Compound  System  Theory  Remark  Result
a-InGaZnO$_4$ obtained at a quenching rate of 3 K ps⁻¹  O atom (bonded to 3 Ga; 2.97 Å from the defect) at an O vacancy holding one H (charge +1; as H on metal; the missing O was bonded to 1 In and 2 Ga; nearest metals Ga at 1.5 Å, Ga at 2.0 Å, In at 2.5 Å, In at 3.2 Å and Ga at 3.6 Å)  DFT-r2SCAN  such values missed their lab check; a learned potential made the glass; includes a lasting rearrangement of the glass  quadrupole coupling C_Q of ¹⁷O 6.20 MHz; field-gradient asymmetry η 0.19
diamond cubic Si  B–C defect pair (B$_{Si}$–C$_{i}$), orthorhombic C_2v center, charge q = 0  HSE06 at r²SCAN's lattice  -  bond length B-C (at the defect, 64-site cell, one k-point) 1.472 Å
pristine RuAl (110) facet  surface Al atom (bonded to 6 Ru and 3 Al, and to 2 C and Co of the adsorbate; 0.2 Å below the adsorbate-free surface's top heavy atom) beside intact adsorbed CoCp(CO)2, 1.00 nm⁻² coverage  PBEsol ΔSCF on r²SCAN+rVV10 geometries  its lab check passed, but had no case like this  core-level Al 2p3/2 binding-energy shift (relative to the substrate's own line) 0.64 eV
CH3F adsorbed on Pt(111)  -  detailed balance with unit sticking on optB88-vdW//rev-vdW-DF2  the same calculation in rev-vdW-DF2 missed its lab check on binding energies  log10 of the desorption rate constant in s⁻¹ (200 °C) 11.6; log10 of the desorption rate constant in s⁻¹ (300 °C) 12.0; log10 of the desorption rate constant in s⁻¹ (400 °C) 12.1
TiN(100) (clean surface)  reaction Mo(cht)(CO)3 → C10H7MoO3* + H* (by C-H scission, on the surface's metal atoms; Mo(cht)(CO)3 = tricarbonyl(cycloheptatriene)molybdenum), lateral cell area: 1.16 nm²  optB88-vdW//r²SCAN+rVV10  not checked against measurements  reaction energy (from the separated reactants to the adsorbed products) -0.90 eV
amorphous TiO$_2$ with 4.1 OH per 100 Å² of surface  reaction O-H* + Ru(tmm)(CO)3 → O-Ru(CO)3(tmm·H)* (Ru(tmm)(CO)3 = tricarbonyl(trimethylenemethane)ruthenium) at a full inhibitor layer of bis(dimethylamino)dimethylsilane (bound by SiMe2(NMe2)2 + H* → SiC4H12N* + C2H7N; 2.0 per nm²), less one molecule per cell,, lateral cell area: 1.46 nm²  ωB97M-V//r²SCAN+rVV10  not checked against measurements; one patch of a glass that a learned potential made  transition-state energy (relative to the separated reactants) 0.60 eV; activation barrier (from the adsorbed state) 1.47 eV; reaction energy (from the separated reactants to the adsorbed products) -0.85 eV
HfO$_2$ with an interfacial layer of SiO$_2$ on Si$_{0.5}$Ge$_{0.5}$(001) strained to match silicon  mean line of the regular Ge atoms inside the Si0.5Ge0.5 in a stack  PBEsol on HSE06 geometries  one small model of the interface; the alloy is an ordered stand-in  standard deviation over atoms of the initial-state Ge 2p shift 0.04 eV
AlCl2 adsorbed on the Mo(111) surface  -  rev-vdW-DF2  this method missed its lab check  formation energy (against Al(s), HCl(g) and H2(g)) -4.99 eV